DFT results

Q: What does r2SCAN+rVV10 give for SiH3(NMe2) adsorbed on Si(111), with one Cl on each top Si atom (adsorbed as the whole molecule, 0.87 per square nanometre)?
A: The shortest nonbonded distance from N of the adsorbed species to Cl of the substrate surface is 3.02 Å.

Q: What does r2SCAN+rVV10 give for NH₃/Ge(111):Cl, with each top-layer Ge bonded to a single Cl (adsorbed as the whole molecule, 0.80 per square nanometre)?
A: The shortest nonbonded distance from N of the adsorbed species to Cl of the substrate surface is 3.20 Å and the largest change in N-H bond length on adsorption is 0.001 Å.